Within PBEsol, HfSn2SiO8 (P2/m, monoclinic) (on the lattice of HfTi2SiO8) is found to have a mean distance to the nearest neighbour of 1.901 Å and a mean distance from the Sn site to its 6 nearest neighbours of 2.005 Å.
Li2RhGa (F-43m, cubic) (+3% biaxial strain in the (001) plane, other dimensions held) was studied in PBEsol, where its mean distance to the nearest neighbour equals 2.612 Å, its shortest distance from Li to its first shell of neighbours equals 2.612 Å and its longest distance from Li to its first shell of neighbours equals 2.612 Å.
SnO (tin monoxide) (Pmn21, orthorhombic) (+5.4% shear strain between [001] and [100]) was studied in PBE+D3(BJ), where its mean distance to the nearest neighbour equals 2.155 Å, its shortest distance from Sn to its first shell of neighbours equals 2.155 Å and its longest distance from Sn to its first shell of neighbours equals 2.177 Å.
Hg6ZnSeTe6 (R3m, rhombohedral) (+2% uniaxial strain along [0001], other dimensions held) was studied in PBEsol, where its mean distance to the nearest neighbour equals 2.777 Å, its shortest distance from Zn to its first shell of neighbours equals 2.657 Å and its longest distance from Zn to its first shell of neighbours equals 2.680 Å.
PtNiSe2 (R3m, rhombohedral) (on the lattice of PtNiTe2) was studied in PBE+D3(BJ), where its mean distance to the nearest neighbour equals 2.451 Å and its mean distance from the Se site to its 3 nearest neighbours equals 2.451 Å.
NiMo (Pm-3m, cubic) (on the lattice of NiFe) was studied in PBE, where its mean distance to the nearest neighbour equals 2.471 Å and its mean distance from the Mo site to its 8 nearest neighbours equals 2.471 Å.
Within PBEsol, Co3NiC2 (Pm, monoclinic) (+2.4% biaxial strain in the (001) plane, other dimensions held) is found to have a mean distance to the nearest neighbour of 1.892 Å, a shortest distance from Ni to its first shell of neighbours of 1.938 Å and a longest distance from Ni to its first shell of neighbours of 1.960 Å.
monoclinic zirconia (+1.5% biaxial strain in the (001) plane, other dimensions held) was studied in PBE, where its mean distance to the nearest neighbour equals 2.112 Å, its shortest distance from Zr to its first shell of neighbours equals 2.078 Å and its longest distance from Zr to its first shell of neighbours equals 2.356 Å.
Ga3As2Sb (Imm2, orthorhombic) (-3% biaxial strain in the (100) plane, other dimensions held) was studied in PBEsol, where its mean distance to the nearest neighbour equals 2.436 Å, its shortest distance from Sb to its first shell of neighbours equals 2.564 Å and its longest distance from Sb to its first shell of neighbours equals 2.577 Å.
Within PBE, GeAs2S2Te2 (Imm2, orthorhombic) (on the lattice of GeSb2S2Te2) is found to have a mean distance to the nearest neighbour of 2.461 Å and a mean distance from the As site to its first shell of neighbours of 2.888 Å.
Ru2PtNi (P4/mmm, tetragonal) (on the lattice of Fe2PtNi) was studied in PBEsol, where its mean distance to the nearest neighbour equals 2.568 Å and its mean distance from the Ru site to its 12 nearest neighbours equals 2.579 Å.
Within PBEsol, MgSO (R3m, rhombohedral) (+1.6% biaxial strain in the (0001) plane, other dimensions held) is found to have a mean distance to the nearest neighbour of 1.896 Å, a shortest distance from O to its first shell of neighbours of 1.720 Å and a longest distance from O to its first shell of neighbours of 1.720 Å.
Within PBEsol, FePdB2 (Pmc21, orthorhombic) (on the lattice of FeCoB2) is found to have a mean distance to the nearest neighbour of 1.890 Å and a mean distance from the Pd site to its 7 nearest neighbours of 2.130 Å.
MgZnW2O8 (P2) (+2% biaxial strain in the (001) plane, other dimensions held) was studied in PBE, where its mean distance to the nearest neighbour equals 1.898 Å, its shortest distance from Mg to its first shell of neighbours equals 2.102 Å and its longest distance from Mg to its first shell of neighbours equals 2.260 Å.
KAuF4 (potassium tetrafluoroaurate) (I4/mcm, tetragonal) was studied in PBE (remark: doubtful), where its mean distance to the nearest neighbour equals 2.088 Å.
PdPtPI (P3m1, trigonal) (on the lattice of PdPtAsI) was studied in r²SCAN, where its mean distance to the nearest neighbour equals 2.626 Å and its mean distance from the P site to its 6 nearest neighbours equals 2.564 Å.
Within PBEsol, a nanosheet of PbSe (lead selenide) is found to have a mean distance to the nearest neighbour of 2.793 Å, a height between the outermost atoms of 2.842 Å, a lattice constant a of 4.326 Å and a mean distance from the Pb site to its 3 nearest neighbours of 2.971 Å.
Within PBE, Ga3Al3N5As (Cm, monoclinic) (+2% biaxial strain in the (001) plane, other dimensions held) is found to have a mean distance to the nearest neighbour of 2.010 Å, a shortest distance from Ga to its first shell of neighbours of 1.991 Å and a longest distance from Ga to its first shell of neighbours of 2.094 Å.
Within PBE, a nanosheet of CdCoBr4 (-2% biaxial strain in its plane) is found to have a mean distance to the nearest neighbour of 2.638 Å, a height between the outermost atoms of 3.121 Å, a shortest distance from Cd to its first shell of neighbours of 2.772 Å and a longest distance from Cd to its first shell of neighbours of 2.774 Å.
MgHgZnTe3 (P3m1, trigonal) (on the lattice of CdHgZnTe3) was studied in PBE, where its mean distance to the nearest neighbour equals 2.779 Å and its mean distance from the Mg site to its 4 nearest neighbours equals 2.818 Å.
Within PBE+D3(BJ), WSTe (P-6m2) (+3.6% uniaxial strain along [11-20], other dimensions held) is found to have a mean distance to the nearest neighbour of 2.566 Å, a shortest distance from S to its first shell of neighbours of 2.439 Å and a longest distance from S to its first shell of neighbours of 2.467 Å.
Within PBEsol, NbP (niobium phosphide) (Pnma, orthorhombic) (+3.6% biaxial strain in the (100) plane, other dimensions held) is found to have a mean distance to the nearest neighbour of 2.513 Å, a shortest distance from Nb to its first shell of neighbours of 2.513 Å and a longest distance from Nb to its first shell of neighbours of 2.782 Å.
W2V2Se3Te5 (P3m1, trigonal) (on the lattice of W2Mo2Se3Te5) was studied in rev-vdW-DF2, where its mean distance to the nearest neighbour equals 2.618 Å and its mean distance from the V site to its 6 nearest neighbours equals 2.600 Å.
Within LDA, a nanosheet of SnTe (tin telluride) is found to have a mean distance to the nearest neighbour of 2.884 Å, a height between the outermost atoms of 3.141 Å, a lattice constant a of 4.433 Å, a lattice constant b of 4.437 Å and a mean distance from the Te site to its 5 nearest neighbours of 3.094 Å.